Calculations on an F atom (in a molecule with no bond to the surface; bonded to H; donating an H bond to O) of intact adsorbed HF on bare amorphous InGaZnO$_4$ substrate (surface concentration Γ = 0.86 nm⁻²) with r2SCAN+rVV10 (remark: one small patch, and a learned potential made the glass; at best metastable, as a reacted form is lower) yield a bond length F-H of 1.07 Å, a hydrogen-bond length from H to its acceptor (donated to O) of 1.31 Å and a height above the adsorbate-free surface's top heavy atom of -1.8 Å.